Calculated properties

Within RPBE//rev-vdW-DF2, surface decomposition of SiH₂I₂* to SiH₂I* + I* on the Si termination of CoSi₂(111) (remark: the reactant is unbound in this method, so this means little) is found to have an E_a from the adsorbed reactant of 0.57 eV. Bis(dimethylamino)dimethylsilane adsorbed on hydroxylated m-ZrO₂(1̄11) with 4.5 bridging OH/nm² (surface cell area 1.33 nm²) was studied in r²SCAN+rVV10 (remark: not checked against measurements; includes a rearrangement of the surface), where its adsorption energy of the intact molecule, negative when bound equals -1.58 eV. Within r²SCAN ΔSCF on r²SCAN+rVV10 geometries, a surface Al atom (bonded to 6 Ni and 4 Al, and to Cl of the adsorbate; level with the adsorbate-free surface's top heavy atom; one of 4 alike) beside reacted Cl2 (split into 2 × Cl (on Al and Ni)) on bare NiAl(110) (coverage 1.08 per nm²) (remark: its lab check passed, but had no case like this; its calibration, in a metal, may not carry over; other products may be lower) is found to have an Al 2p3/2 BE (vs. E_F, one-point calibration to experiment) of 72.61 eV. the solid-to-gas conversion of 1/2 Ga₂Cl₄H₂ into GaCl₂H (molecular solid crystallizing in C2/c, primitive cell containing 2 formula units) was studied in PBE0-D4//rev-vdW-DF2 (remark: the same calculation in rev-vdW-DF2 missed its lab check on differences between like compounds), where its E_sub (no ZPE or thermal corrections) equals 101.0 kJ/mol and its ΔH_sub(298 K) equals 95.6 kJ/mol. Within CCSD(T)//ωB97X-D3(BJ), the gas-phase dissociative electron attachment e⁻ + CF → C + F⁻ (remark: not checked against measurements) is found to have a thermochemical onset at 0 K of 2.26 eV. An O atom (bonded to 1 In, 1 Ga and 1 Zn; 2.95 Å from the defect) at an O vacancy holding two H (charge +2; as one H on metal and a hydroxyl; the missing O was bonded to 3 In and 1 Zn; nearest metals In at 2.0 Å, Zn at 2.1 Å, In at 2.3 Å, In at 2.7 Å and Ga at 3.1 Å) in In-Ga-Zn oxide (amorphous, 4:2:3 metal atomic ratio) was studied in r2SCAN (remark: not checked against measurements; a learned potential made the glass; without the cell's charged background, about 0.2 eV higher per unit of positive charge; with the core hole its sign may differ), where its initial-state ΔBE(O 1s) vs. the O mean in the defect-free film equals 0.05 eV and its defect-induced initial-state shift in the O 1s binding energy of the same atom equals -0.06 eV. a regular Si-O bond near the interface of nitrided SiO2 on Si(001) (0.9 Å into the amorphous SiO2 from interface 1, total charge 0, reaction: among the atoms of Si-O + H2, a step that breaks H-H and forms Si-H and O-H) was studied in RPBE (remark: one path at one site in one model; not checked against measurements), where its energy of the final state relative to the initial state equals 2.38 eV. Within ωB97M-V/SMD//B3LYP-D4, the oxidative attack of aqueous HO₂⁻ on the Ge–Si bond of the Ge(SiH₃)₂F–SiH₃ cluster model of SiGe (3 more waters included explicitly, 1 mol dm⁻³ etchant, oxidation proceeds stepwise) (remark: this method missed its lab check; no saddle was found, so a constrained structure stands in for it) is found to have a ΔE‡_el (separated reactants → TS1, Si-O bond formation) of -39.2 kJ/mol. Within ωB97M-V//ωB97X-D3(BJ), the reaction TaF₃Cl⁺(g) → TaF₃(g) + Cl⁺(g) (remark: not checked against measurements) is found to have a ΔE of dissociation at 0 K of 9.52 eV. Within r2SCAN, wurtzite AlN alloyed with Li and Hf at 12.5% and 25% of the cation sites, respectively (fully relaxed, single Al₃₀Hf₁₂Li₆N₄₈ SQS) (remark: the same calculation in r2SCAN+rVV10 missed its lab check) is found to have a thickness coupling coefficient kt² of 30.7 %. Within r²SCAN-D4//ωB97X-D3(BJ), the gas-phase dissociative ionization e⁻ + Si(OMe)2(OtBu) → Si(OMe)(OtBu) + OCH3⁺ (rearranged) + 2 e⁻ (remark: not checked against measurements) is found to have a thermochemical onset at 0 K of 10.37 eV. gaseous As2 (name: diarsenic) was studied in B2GP-PLYP-D3(BJ)//ωB97X-D3(BJ) (remark: not checked against measurements), where its VEA equals 0.59 eV, its EA_adiab equals 0.80 eV and its vertical detachment energy (VDE) of the anion equals 0.78 eV. A substitutional Sb impurity at the B site (Sb_{B}) in cubic BAs (No. 216) (Δμ_i = 0 for all elements, relative to the elemental phases) was studied in r²SCAN with HSE06 band edges (remark: not converged with the cell's size; an unsure finite-size correction; not checked against measurements), where its formation energy (E_F = E_g/2) equals 5.50 eV and its preferred defect charge q with the electron chemical potential at mid-gap equals 2 e. substitutional N on the S site in freestanding 1T-PtS₂ monolayer was studied in r²SCAN+rVV10 with spin–orbit coupling (remark: such values missed their lab check), where its transition level ε(+1/0) measured from the VBM equals -0.24 eV, its transition level ε(+1/0) measured down from the CBM equals 2.25 eV, its vacuum-referenced (+1/0) charge transition level equals -6.84 eV, its transition level ε(0/-1) measured from the VBM equals 1.77 eV, its transition level ε(0/-1) measured down from the CBM equals 0.24 eV and its vacuum-referenced (0/-1) charge transition level equals -4.82 eV. An In atom (bonded to 5 O at 2.07 to 2.35 Å) in reduced-density amorphous InGaZnO₄ (ρ = 5.24 g cm⁻³) (defect-free, melt-quenched sample 3) was studied in r²SCAN with semicore states (remark: such values missed their lab check, which had only other elements; a learned potential made the glass), where its ¹¹⁵In quadrupole coupling C_Q (eQV_zz/h) equals -219 MHz. Within r²SCAN+rVV10, the reaction CH3* + H* → CH4(g) (recombinative desorption) at two bonded surface atoms (Sc-CH3 and N-H) on otherwise clean GaN(101̄0) surface (1.32 nm² supercell) (remark: this method missed its lab check on barriers) is found to have an activation energy E_a of 0.96 eV. The reaction [C4H9O3P]H* + MoO2Cl2 → [C4H9O3P]MoO2Cl* + HCl at a full inhibitor layer of butylphosphonic acid (bound by BuPO3H2 → PC4H10O3* + ½ H2; 5.9 per nm²), less one molecule per cell, on bare Mo(110) (1.54 nm² cell, gas at 10 Pa) was studied in transition-state theory on r²SCAN+rVV10 (remark: not checked against measurements; from a constrained structure, not a true saddle; the adsorbed precursor is ionized, so this holds only at about one per cell; the reference layer relaxed to a lower form; with estimated vibrations), where its log10 of the frequency factor for reaction of the adsorbed molecule in s⁻¹ at 400 °C equals 11.5 and its log k (base 10, k in s⁻¹) for the surface reaction from the adsorbed state at 400 °C equals -4.3. Within HSE06, an O atom (bonded to 3 Al at 1.75 to 1.84 Å; 4.0 Å into the amorphous Al2O3 from the interface) in a stack of Al2O3 on In0.5Ga0.5As(110) (remark: one small model of the interface; the alloy is an ordered stand-in) is found to have a q_IAO(O) in the ground state of -0.90 e. Within r²SCAN+rVV10, the 180° DW on (101̄0) in wurtzite-type Al₀.₂₅₀Ga₀.₇₅₀N (IDB*-type inversion domain wall (zigzag), one random occupation of a 216-site cell) (remark: not checked against measurements) is found to have a domain wall energy of 329 mJ/m² and an average domain wall migration barrier per unit area for a one-step advance of a flat wall of 567 mJ/m². Within ωB97M-V/C-PCM//B3LYP-D4, the reaction of the HF₂⁻ anion with Ge(GeH₃)(SiH₃)(OH)–SiH₃ (model compound for SiGe) that cleaves the Ge–Si linkage in water (3 extra explicit H2O, [etchant] = 1 M, direct route, no adduct) (remark: this method missed its lab check; rough, as its top isn't a saddle; ωB97M-V's barriers for Ge and SiGe are far above those from measured etch rates) is found to have a Gibbs free energy barrier at 25 °C (largest rise from the reactants or any preceding minimum) of 148.6 kJ/mol and a log10 of the reaction rate per bond in 1/s from the Eyring equation at 25 °C with 1 M etchant of -13.2. Within ωB97M-V//ωB97X-D3(BJ), the gas-phase dissociation WFCl3 → WCl3 + F (remark: not checked against measurements) is found to have a bond cleavage energy at 0 K of 5.08 eV. CaRh₂Si₂ (No. 139) (geometry optimized at the r²SCAN level) was studied in r²SCAN with spin–orbit coupling, where its ρλ along the a axis at constant λ equals 18.9 ×10⁻¹⁶ Ω m², its ρλ along the c axis at constant λ equals 13.3 ×10⁻¹⁶ Ω m² and its ρλ product (constant mean free path, from the direction-averaged conductivity) equals 16.6 ×10⁻¹⁶ Ω m². the elementary step H₂O(ads) + Cl(ads) → HCl(ads) + OH(ads) on the Si-terminated (101̄2) surface of TaSi₂ was studied in optB88-vdW//rev-vdW-DF2 (remark: the same calculation in rev-vdW-DF2 missed its lab check), where its E_a relative to separately adsorbed reactants equals 0.50 eV. Ni substituted for Ti at the (011) twin boundary in TiSi₂ (C54 structure) (0.88 solute atoms per nm², axes named a < b < c) was studied in RPBE (remark: not checked against measurements), where its ΔE_seg, most stable site, referenced to the like site in bulk TiSi₂ (negative for binding) equals -0.07 eV.